Calculated properties

Task: estimate the DFT-PBEsol result for Y-substituted polar orthorhombic Hf$_{0.25}$Zr$_{0.75}$O$_2$ with Y on 12.5% of cation sites and 3.12% of the O sites vacant to compensate it (σ = 0, Zr$_{21}$Hf$_7$Y$_4$O$_{62}$ SQS (one configuration), monodomain, direction 1 = longest axis, direction 3 = +P defined from the fluorite structure) (remark: not checked against measurements; a more distorted form of the stress-free polar phase is lower).
Answer: stress-form piezoelectric constant (e33) -0.83 C/m2, stress-form piezoelectric constant (e31) 0.12 C/m2, stress-form piezoelectric constant (e32) -0.95 C/m2, stress-form piezoelectric constant (e15) 0.20 C/m2 and stress-form piezoelectric constant (e24) 0.79 C/m2

Q: What does DFT-r2SCAN give for polar orthorhombic (Pca21) ZrO2 with Tm on 18.8% of the cation sites and compensating vacancies on 4.69% of the O sites (stress-free, one quasi-random Zr26Tm6O61 cell, single domain, axis 1 the long one and 3 along the polarization as counted from fluorite) (remark: not checked against measurements; the polar phase is strongly distorted; functionals disagree widely)?
A: The stress-form piezoelectric constant (e33) is 0.23 C/m2.

Task: estimate the DFT-r2SCAN result for wurtzite-type AlN with yttrium substituted on 16.7% of the cation sites ((0001) film, equibiaxial strain -2%, one SQS realization (Al$_{40}$Y$_8$N$_{48}$), single polarization domain) (remark: not checked against measurements).
Answer: stress-form piezoelectric constant (e33) 1.33 C/m2, stress-form piezoelectric constant (e31) -0.80 C/m2, stress-form piezoelectric constant (e15) -0.55 C/m2 and substrate-clamped piezoelectric coefficient (e$_{31}$,f) -1.30 C/m2

Task: estimate the DFT (LDA) result for AlN (wurtzite), Hf content 6.25% of cation sites, compensating cation vacancies 2.08% of cation sites ((0001) film, equibiaxial strain -1%, one SQS realization (Al$_{44}$Hf$_3$N$_{48}$), single polarization domain) (remark: not checked against measurements).
Answer: stress-form piezoelectric constant (e33) 1.63 C/m2, stress-form piezoelectric constant (e31) -0.67 C/m2, stress-form piezoelectric constant (e15) -0.44 C/m2 and substrate-clamped piezoelectric coefficient (e$_{31}$,f) -1.23 C/m2

Task: estimate the DFT-HSE06 result for wurtzite AlN with Mg on 25% of the cation sites and Ta on 12.5% of the cation sites (stress-free, one quasi-random Al30Mg12Ta6N48 cell, single domain) (remark: not checked against measurements).
Answer: stress-form piezoelectric constant (e33) 2.03 C/m2, stress-form piezoelectric constant (e31) -0.54 C/m2, stress-form piezoelectric constant (e15) -0.26 C/m2 and substrate-clamped piezoelectric coefficient (e$_{31}$,f) -1.52 C/m2

Task: estimate the r²SCAN+rVV10 result for wurtzite AlN co-doped with Zn (16.7% of cation sites) and Ta (8.33% of cation sites) (single-domain, fully relaxed Al$_{36}$Zn$_8$Ta$_4$N$_{48}$ supercell, one special quasi-random structure) (remark: not checked against measurements).
Answer: stress-form piezoelectric constant (e33) 1.55 C/m2, stress-form piezoelectric constant (e31) -0.51 C/m2, stress-form piezoelectric constant (e15) -0.27 C/m2 and substrate-clamped piezoelectric coefficient (e$_{31}$,f) -1.05 C/m2

Q: What does DFT (LDA) give for wurtzite AlN co-doped with Sr (25% of cation sites) and Ti (25% of cation sites) (single-domain, fully relaxed Al$_{24}$Sr$_{12}$Ti$_{12}$N$_{48}$ supercell, one special quasi-random structure) (remark: not checked against measurements)?
A: The stress-form piezoelectric constant (e33) is 1.96 C/m2, the stress-form piezoelectric constant (e31) is -0.28 C/m2, the stress-form piezoelectric constant (e15) is -0.31 C/m2 and the substrate-clamped piezoelectric coefficient (e$_{31}$,f) is -1.36 C/m2.

Q: What does DFT-PBEsol give for wurtzite GaN with Ca on 16.7% of the cation sites and Zr on 16.7% of the cation sites (stress-free, one quasi-random Ga32Ca8Zr8N48 cell, single domain) (remark: not checked against measurements)?
A: The stress-form piezoelectric constant (e33) is 1.48 C/m2, the stress-form piezoelectric constant (e31) is -0.59 C/m2, the stress-form piezoelectric constant (e15) is -0.30 C/m2 and the substrate-clamped piezoelectric coefficient (e$_{31}$,f) is -1.37 C/m2.

Q: What does r²SCAN+rVV10 give for polar orthorhombic (Pca21) ZrO2 with Y on 3.12% of the cation sites, Sc on 3.12% of the cation sites and compensating vacancies on 1.56% of the O sites (stress-free, one quasi-random Zr30YScO63 cell, single domain, axis 1 the long one and 3 along the polarization as counted from fluorite) (remark: not checked against measurements)?
A: The stress-form piezoelectric constant (e33) is -1.46 C/m2, the stress-form piezoelectric constant (e31) is -1.34 C/m2, the stress-form piezoelectric constant (e32) is -1.67 C/m2, the stress-form piezoelectric constant (e15) is -0.19 C/m2 and the stress-form piezoelectric constant (e24) is 0.73 C/m2.

Task: estimate the DFT-PBEsol result for wurtzite-type AlN with scandium substituted on 29.2% of the cation sites (single-domain, fully relaxed Al$_{34}$Sc$_{14}$N$_{48}$ supercell, one special quasi-random structure).
Answer: stress-form piezoelectric constant (e33) 2.45 C/m2, stress-form piezoelectric constant (e31) -0.76 C/m2, stress-form piezoelectric constant (e15) -0.27 C/m2 and substrate-clamped piezoelectric coefficient (e$_{31}$,f) -2.28 C/m2

Q: What does DFT-HSE06 give for P-doped wurtzite Al$_{0.75}$Sc$_{0.25}$N (8.33% anion substitution) (single-domain, fully relaxed Al$_{36}$Sc$_{12}$P$_4$N$_{44}$ supercell, one special quasi-random structure) (remark: not checked against measurements)?
A: The stress-form piezoelectric constant (e33) is 2.20 C/m2, the stress-form piezoelectric constant (e31) is -0.60 C/m2, the stress-form piezoelectric constant (e15) is -0.21 C/m2 and the substrate-clamped piezoelectric coefficient (e$_{31}$,f) is -1.59 C/m2.

Task: estimate the DFT-HSE06 result for Pb-substituted polar orthorhombic Hf$_{0.5}$Zr$_{0.5}$O$_2$ with Pb on 9.38% of cation sites and 4.69% of the O sites vacant to compensate it (σ = 0, Zr$_{15}$Hf$_{14}$Pb$_3$O$_{61}$ SQS (one configuration), monodomain, direction 1 = longest axis, direction 3 = +P defined from the fluorite structure) (remark: not checked against measurements).
Answer: stress-form piezoelectric constant (e33) -1.67 C/m2, stress-form piezoelectric constant (e31) -1.88 C/m2, stress-form piezoelectric constant (e32) -2.48 C/m2, stress-form piezoelectric constant (e15) -0.48 C/m2 and stress-form piezoelectric constant (e24) 0.45 C/m2

Task: estimate the DFT-PBEsol result for wurtzite-type AlN with indium substituted on 33.3% of the cation sites (single-domain, fully relaxed Al$_{32}$In$_{16}$N$_{48}$ supercell, one special quasi-random structure) (remark: not checked against measurements).
Answer: stress-form piezoelectric constant (e33) 1.30 C/m2, stress-form piezoelectric constant (e31) -0.61 C/m2, stress-form piezoelectric constant (e15) -0.40 C/m2 and substrate-clamped piezoelectric coefficient (e$_{31}$,f) -1.02 C/m2

Q: What does DFT-r2SCAN give for polar orthorhombic ZrO$_2$ (space group Pca2_1) with 3.12% of the cations replaced by Ga and 1.56% of the anions replaced by F (σ = 0, Zr$_{31}$GaO$_{63}$F SQS (one configuration), monodomain, direction 1 = longest axis, direction 3 = +P defined from the fluorite structure) (remark: not checked against measurements)?
A: The stress-form piezoelectric constant (e33) is -1.53 C/m2, the stress-form piezoelectric constant (e31) is -2.14 C/m2, the stress-form piezoelectric constant (e32) is -1.92 C/m2, the stress-form piezoelectric constant (e15) is -0.38 C/m2 and the stress-form piezoelectric constant (e24) is 0.76 C/m2.

Task: estimate the r²SCAN+rVV10 result for wurtzite GaN with La on 16.7% of the cation sites ((0001) film at +2% biaxial strain, one quasi-random Ga40La8N48 cell, single domain) (remark: not checked against measurements).
Answer: stress-form piezoelectric constant (e33) 1.16 C/m2, stress-form piezoelectric constant (e31) -0.36 C/m2, stress-form piezoelectric constant (e15) -0.34 C/m2 and substrate-clamped piezoelectric coefficient (e$_{31}$,f) -0.77 C/m2

Task: estimate the DFT-HSE06 result for wurtzite GaN with Sc on 41.7% of the cation sites, with the dopants filling adjacent basal planes in turn (stress-free, Ga28Sc20N48 cell, single domain) (remark: not checked against measurements).
Answer: stress-form piezoelectric constant (e33) 1.08 C/m2, stress-form piezoelectric constant (e31) -0.36 C/m2, stress-form piezoelectric constant (e15) -0.31 C/m2 and substrate-clamped piezoelectric coefficient (e$_{31}$,f) -0.83 C/m2

Q: What does DFT-r2SCAN give for La/Ta co-substituted Pca2₁ Hf$_{0.5}$Zr$_{0.5}$O$_2$ (La on 6.25% of cation sites, Ta on 6.25% of cation sites) (single-domain (001) epitaxial film at 0% in-plane biaxial strain, single Hf$_{14}$Zr$_{14}$La$_2$Ta$_2$O$_{64}$ SQS, 1 ∥ long axis, 3 ∥ polarization defined relative to the fluorite phase) (remark: not checked against measurements)?
A: The stress-form piezoelectric constant (e33) is -1.55 C/m2, the stress-form piezoelectric constant (e31) is -2.28 C/m2, the stress-form piezoelectric constant (e32) is -1.66 C/m2, the stress-form piezoelectric constant (e15) is -0.35 C/m2 and the stress-form piezoelectric constant (e24) is 0.69 C/m2.

Task: estimate the DFT (LDA) result for wurtzite AlN co-doped with Zn (16.7% of cation sites) and Si (16.7% of cation sites) ((0001) film, equibiaxial strain -2%, one SQS realization (Al$_{32}$Zn$_8$Si$_8$N$_{48}$), single polarization domain) (remark: not checked against measurements).
Answer: stress-form piezoelectric constant (e33) 1.01 C/m2, stress-form piezoelectric constant (e31) -0.72 C/m2, stress-form piezoelectric constant (e15) -0.50 C/m2 and substrate-clamped piezoelectric coefficient (e$_{31}$,f) -1.00 C/m2

Task: estimate the DFT-r2SCAN result for Sc-substituted polar orthorhombic Hf$_{0.25}$Zr$_{0.75}$O$_2$ with Sc on 6.25% of cation sites and 1.56% of the O sites vacant to compensate it (σ = 0, Zr$_{23}$Hf$_7$Sc$_2$O$_{63}$ SQS (one configuration), monodomain, direction 1 = longest axis, direction 3 = +P defined from the fluorite structure) (remark: not checked against measurements).
Answer: stress-form piezoelectric constant (e33) -1.22 C/m2, stress-form piezoelectric constant (e31) -1.62 C/m2, stress-form piezoelectric constant (e32) -1.62 C/m2, stress-form piezoelectric constant (e15) -0.25 C/m2 and stress-form piezoelectric constant (e24) 0.68 C/m2

Task: estimate the DFT-PBEsol result for wurtzite ZnO doped with Li on 8.33% of cation sites and charge-compensated by vacancies on 4.17% of the O sites (single-domain, fully relaxed Zn$_{44}$Li$_4$O$_{46}$ supercell, one special quasi-random structure) (remark: not checked against measurements).
Answer: stress-form piezoelectric constant (e33) 1.23 C/m2, stress-form piezoelectric constant (e31) -0.55 C/m2, stress-form piezoelectric constant (e15) -0.44 C/m2 and substrate-clamped piezoelectric coefficient (e$_{31}$,f) -1.16 C/m2

Task: estimate the DFT-r2SCAN result for wurtzite-type AlN with gadolinium substituted on 33.3% of the cation sites ((0001) film, equibiaxial strain -2%, one SQS realization (Al$_{32}$Gd$_{16}$N$_{48}$), single polarization domain) (remark: not checked against measurements).
Answer: stress-form piezoelectric constant (e33) 1.25 C/m2, stress-form piezoelectric constant (e31) -0.83 C/m2, stress-form piezoelectric constant (e15) -0.64 C/m2 and substrate-clamped piezoelectric coefficient (e$_{31}$,f) -1.41 C/m2

Task: estimate the DFT-PBEsol result for wurtzite AlN carrying Ti on the cation sublattice at 8.33% site occupancy and C on the anion sublattice at 8.33% site occupancy (single-domain, fully relaxed Al$_{44}$Ti$_4$C$_4$N$_{44}$ supercell, one special quasi-random structure) (remark: not checked against measurements).
Answer: stress-form piezoelectric constant (e33) 1.88 C/m2, stress-form piezoelectric constant (e31) -0.66 C/m2, stress-form piezoelectric constant (e15) -0.28 C/m2 and substrate-clamped piezoelectric coefficient (e$_{31}$,f) -1.39 C/m2

Task: estimate the DFT-HSE06 result for Mg-substituted polar orthorhombic ZrO$_2$ with Mg on 9.38% of cation sites and 4.69% of the O sites vacant to compensate it (σ = 0, Zr$_{29}$Mg$_3$O$_{61}$ SQS (one configuration), monodomain, direction 1 = longest axis, direction 3 = +P defined from the fluorite structure) (remark: not checked against measurements; a more distorted form of the stress-free polar phase is lower; functionals disagree widely).
Answer: stress-form piezoelectric constant (e33) -0.47 C/m2

Q: What does DFT (LDA) give for wurtzite Zn$_{0.67}$Mg$_{0.33}$O with 4.17% uncompensated vacancies on the oxygen sublattice (single-domain, fully relaxed Zn$_{32}$Mg$_{16}$O$_{46}$ supercell, one special quasi-random structure) (remark: not checked against measurements)?
A: The stress-form piezoelectric constant (e33) is 1.44 C/m2, the stress-form piezoelectric constant (e31) is -0.60 C/m2, the stress-form piezoelectric constant (e15) is -0.42 C/m2 and the substrate-clamped piezoelectric coefficient (e$_{31}$,f) is -1.41 C/m2.

Task: estimate the DFT-r2SCAN result for Co-substituted polar orthorhombic ZrO$_2$ with Co on 3.12% of cation sites and 1.56% of the O sites vacant to compensate it (σ = 0, Zr$_{31}$CoO$_{63}$ SQS (one configuration), monodomain, direction 1 = longest axis, direction 3 = +P defined from the fluorite structure) (remark: not checked against measurements).
Answer: stress-form piezoelectric constant (e33) -1.35 C/m2, stress-form piezoelectric constant (e31) -1.81 C/m2, stress-form piezoelectric constant (e32) -1.89 C/m2, stress-form piezoelectric constant (e15) -0.29 C/m2 and stress-form piezoelectric constant (e24) 0.69 C/m2

Task: estimate the r²SCAN+rVV10 result for polar orthorhombic (Pca21) Hf0.5Zr0.5O2 with Al on 12.5% of the cation sites, Ti on 6.25% of the cation sites and compensating vacancies on 3.12% of the O sites (stress-free, one quasi-random Hf13Zr13Al4Ti2O62 cell, single domain, axis 1 the long one and 3 along the polarization as counted from fluorite) (remark: not checked against measurements; a more distorted form of the stress-free polar phase is lower).
Answer: stress-form piezoelectric constant (e33) -2.05 C/m2, stress-form piezoelectric constant (e31) -1.93 C/m2, stress-form piezoelectric constant (e32) -1.34 C/m2, stress-form piezoelectric constant (e15) -0.37 C/m2 and stress-form piezoelectric constant (e24) 0.30 C/m2

Task: estimate the DFT-HSE06 result for polar orthorhombic (Pca21) HfO2 with Y on 12.5% of the cation sites and Ta on 12.5% of the cation sites (stress-free, one quasi-random Hf24Y4Ta4O64 cell, single domain, axis 1 the long one and 3 along the polarization as counted from fluorite) (remark: not checked against measurements).
Answer: stress-form piezoelectric constant (e33) -1.46 C/m2, stress-form piezoelectric constant (e31) -2.26 C/m2, stress-form piezoelectric constant (e32) -1.54 C/m2, stress-form piezoelectric constant (e15) -0.37 C/m2 and stress-form piezoelectric constant (e24) 0.58 C/m2

Q: What does DFT-r2SCAN give for wurtzite AlN with Y on 33.3% of the cation sites ((0001) film at +3% biaxial strain, one quasi-random Al32Y16N48 cell, single domain) (remark: not checked against measurements)?
A: The stress-form piezoelectric constant (e33) is 2.46 C/m2, the stress-form piezoelectric constant (e31) is -0.57 C/m2, the stress-form piezoelectric constant (e15) is -0.19 C/m2 and the substrate-clamped piezoelectric coefficient (e$_{31}$,f) is -1.92 C/m2.

Task: estimate the DFT (LDA) result for wurtzite AlN co-doped with Ca (4.17% of cation sites) and Sn (4.17% of cation sites) (single-domain, fully relaxed Al$_{44}$Ca$_2$Sn$_2$N$_{48}$ supercell, one special quasi-random structure) (remark: not checked against measurements).
Answer: stress-form piezoelectric constant (e33) 1.68 C/m2, stress-form piezoelectric constant (e31) -0.67 C/m2, stress-form piezoelectric constant (e15) -0.39 C/m2 and substrate-clamped piezoelectric coefficient (e$_{31}$,f) -1.24 C/m2

Task: estimate the DFT-HSE06 result for wurtzite AlN co-doped with Zn (12.5% of cation sites) and Ge (12.5% of cation sites) (single-domain, fully relaxed Al$_{36}$Zn$_6$Ge$_6$N$_{48}$ supercell, one special quasi-random structure) (remark: not checked against measurements).
Answer: stress-form piezoelectric constant (e33) 1.23 C/m2, stress-form piezoelectric constant (e31) -0.54 C/m2, stress-form piezoelectric constant (e15) -0.33 C/m2 and substrate-clamped piezoelectric coefficient (e$_{31}$,f) -0.88 C/m2

Task: estimate the r²SCAN+rVV10 result for wurtzite-type GaN with scandium substituted on 8.33% of the cation sites ((0001) film, equibiaxial strain +3%, one SQS realization (Ga$_{44}$Sc$_4$N$_{48}$), single polarization domain) (remark: not checked against measurements).
Answer: stress-form piezoelectric constant (e33) 1.52 C/m2, stress-form piezoelectric constant (e31) -0.21 C/m2, stress-form piezoelectric constant (e15) -0.14 C/m2 and substrate-clamped piezoelectric coefficient (e$_{31}$,f) -0.71 C/m2

Q: What does DFT-r2SCAN give for wurtzite GaN with Lu on 33.3% of the cation sites ((0001) film at +3% biaxial strain, one quasi-random Ga32Lu16N48 cell, single domain) (remark: not checked against measurements)?
A: The stress-form piezoelectric constant (e33) is 2.45 C/m2, the stress-form piezoelectric constant (e31) is -0.43 C/m2, the stress-form piezoelectric constant (e15) is -0.09 C/m2 and the substrate-clamped piezoelectric coefficient (e$_{31}$,f) is -1.82 C/m2.